First-principles data

Sr$_2$Ca$_2$MgZn$_3$ (space group Fmmm) by MS-B86bl (remark: doubtful: it includes the strain energy of another functional's geometry) => Sr$_4$MgZn$_3$–Ca$_4$MgZn$_3$ mixing energy (I4/mmm endmembers as reference) 8.859 meV per atom
(110)-oriented Heusler GdPd$_2$In surface, 4.8 Å film by PBEsol+SOC => surface energy γ 0.95 J/m²
NiAs-type AlP (space group P63/mmc), (10-10) surface, 12.4 Å film by LDA => electronic density of states near the Fermi level (within about 0.2 eV) 0.245 states/eV per atom
ScPdP (space group Pnma), neutral palladium antisite on the phosphorus site, 24-atom cell by r²SCAN => average outward relaxation of the first-neighbor shell around the defect 0.077 angstrom, largest atomic shift in the host crystal 0.203 angstrom
magnesium metasilicate ilmenite, iridium-on-magnesium substitution, 1 in 14 by GGA-PBEsol (remark: doubtful) => computed largest spacing between adjacent energy levels near the Fermi level 1.967 eV [observed: undoped MgSiO3 (enstatite, Pbca): band gap 8.8 eV (300 K, normal-incidence specular reflectance)]
CdCrF$_6$ (space group R-3), neutral cadmium antisite on the chromium site, 32-atom cell by r2SCAN+rVV10 => computed largest spacing between adjacent energy levels near the Fermi level 1.124 eV, computed HOMO-LUMO gap 0.044 eV
iridium(IV) oxide (space group P4$_2$/mnm), lutetium-on-iridium substitution, 1 in 8 by PET-OMat-S (machine-learned potential) => substitution energy E$_{sub}$ -6.59 eV
(001)-oriented germanium(IV) oxide surface (space group C2/m), 15.1 Å film by SOGGA (remark: doubtful: it includes the strain energy of another functional's geometry) => surface energy γ 0.63 J/m²
Ba$_2$SrRuO$_5$ (space group Immm) by HSE06 => magnetic moment 0.04 μB per atom
ScTl$_2$SbTe$_4$ (space group P2/m) by LDA => computed HOMO-LUMO gap 0.000 eV
(101)-oriented CoPd$_4$Al$_5$ surface (space group P4/mmm), 5.8 Å film by GGA-PBEsol => computed band gap 0.00 eV
WMo2S6 (space group Cm), sheet, 4 layers by LDA (remark: doubtful) => IP 5.62 eV
(110)-oriented Ta$_2$W surface (space group Cmcm), 9.4 Å film by GGA-PBEsol => surface energy γ 3.44 J/m²
SnPb5O8 (space group P-1) by r2SCAN+rVV10 => average bond length from Pb to its 3 closest atoms 2.209 angstrom
InAl$_3$BAs$_5$ (space group R3m) by PET-OMAD-S (machine-learned potential) => atomic volume 22.1 A^3/atom
Ca$_6$ZnAl (space group C2/m), neutral interstitial zinc, 32-atom cell, from the pure elements by BEEF-vdW (remark: doubtful: it includes the strain energy of another functional's geometry) => formation energy E$_f$ 0.09 eV